| compound | symmetry | theory | bulk modulus K [GPa] |
|---|---|---|---|
| YCuF6 | No. 148 | r²SCAN | 25 |